First-principles data

| compound | space group | case | theory | ionization potential [eV] |
|---|---|---|---|---|
| LiBaGaP2 | C2/m | (100)-oriented surface, 21.6 Å thick | DFT-r2SCAN | 3.3 |
| MgHgTe2 | I-42d | (110) surface, 6.8 Å film | DFT-PBEsol | 5.3 |
| SrH2PbO2Br2 | Cm | (010)-oriented surface, 10.1 Å thick | DFT-r2SCAN | 5.8 |
| ordered In0.4Al0.6Sb | I-4m2 | (100)-oriented surface, 6.7 Å thick | MGGAC | 5.3 |